First-principles data

According to r2SCAN+rVV10, MgIn2Se4 (C2/m) has a calculated minimum direct band gap of 1.47 eV.
At the r2SCAN meta-GGA level, Sr2CuO2Cl2 (I4/mmm) shows a calculated minimum direct band gap of 1.25 eV.
According to HSE06 hybrid DFT, AuCsMgTe2 (#67) has a calculated minimum direct band gap of 3.15 eV.
At the HSE06 hybrid DFT level, AlBi2I5 (#11) shows a calculated minimum direct band gap of 1.81 eV.
At the r2SCAN+U level, Cs2NiO3 (#63) shows a calculated minimum direct band gap of 1.82 eV.
At the r2SCAN+rVV10 level, HgTa2Se4 (Imm2) shows a calculated minimum direct band gap of 0.26 eV.
At the HSE06 hybrid DFT level, BaP2Se4Si3 (#5) shows a calculated minimum direct band gap of 2.69 eV.
At the GGA-PBEsol level, LaTaO4 (lanthanum orthotantalate) (#36) shows a calculated minimum direct band gap of 3.45 eV.
According to r2SCAN+U, Co3Fe2GeO8 (R3m) has a calculated minimum direct band gap of 2.06 eV.
At the r2SCAN+U+rVV10 level, TiCl3 (titanous chloride) (#12) shows a calculated minimum direct band gap of 1.75 eV.
According to HSE06 hybrid DFT, InRbSn2Te6 (#1) has a calculated minimum direct band gap of 1.66 eV.
At the r2SCAN meta-GGA level, AgF6Na2Zn (#14) shows a calculated minimum direct band gap of 0.97 eV.
According to HSE06 hybrid DFT, AgCsO2 (#63) has a calculated minimum direct band gap of 3.07 eV.
At the HSE06 hybrid DFT level, AlCsF6Mg (#216) shows a calculated minimum direct band gap of 8.51 eV.
At the r2SCAN meta-GGA level, Lu2AgRuO6 (Pnnm) shows a calculated minimum direct band gap of 0.92 eV.
At the HSE06 hybrid DFT level, BaZrSe3 (barium zirconium selenide) (#2) shows a calculated minimum direct band gap of 2.23 eV.